According to HSE06 on r²SCAN geometries, an O vacancy holding one H (charge 0; as H on metal; the missing O was bonded to 1 In, 1 Ga and 1 Zn; nearest metals Zn at 1.7 Å, In at 2.0 Å, Ga at 2.4 Å, Ga at 3.4 Å and Ga at 3.6 Å) in InGaZnO4 quenched into the amorphous state at 3 K ps⁻¹ (remark: not checked against measurements; a learned potential made the glass; this form is never the stable one in HSE06) has a standard deviation of the full EPR spectrum due to In, Ga and H hyperfine splittings of 256.0 mT, an RMS field spread σ_B of the whole In, Ga and H EPR hyperfine pattern about its center of gravity (largest single-nucleus contribution excluded) of 30.0 mT and a spin participation ratio (as a fraction of a cell of about 170 atoms) of 0.048.